{"compound": "formation of 2 H* from H₂* on Ru(0001) carrying 1.3 EtCp groups/nm²", "system": "surface cell area 1.59 nm²", "method": "rev-vdW-DF2", "d(H–H) at the saddle point for the bond being cleaved [Å]": 1.14, "magnitude of the TS imaginary frequency with the slab atoms held fixed [cm⁻¹]": 696, "Bader charge on the adsorbate in the transition state (net) [e]": -0.14, "ZPE correction to the forward barrier [eV]": -0.06}
{"compound": "the reaction H2* → 2 H* on Rh(111) precovered with 7.0 Cl per nm²", "system": "1.01 nm² cell", "method": "rev-vdW-DF2", "d(H–H) at the saddle point for the bond being cleaved [Å]": 1.15, "magnitude of the TS imaginary frequency with the slab atoms held fixed [cm⁻¹]": 724, "Bader charge on the adsorbate in the transition state (net) [e]": 0.03, "ZPE correction to the forward barrier [eV]": -0.01}
{"compound": "reaction H₂* + F* → HF* + H* on Ir(111) precovered with 7.8 F per nm²", "system": "surface cell area 1.03 nm²", "method": "rev-vdW-DF2", "d(H–H) at the saddle point for the bond being cleaved [Å]": 1.04, "forming H-F bond distance at the TS [Å]": 1.40, "magnitude of the TS imaginary frequency with the slab atoms held fixed [cm⁻¹]": 728, "Bader charge on the adsorbate in the transition state (net) [e]": -0.29, "ZPE correction to the forward barrier [eV]": -0.06}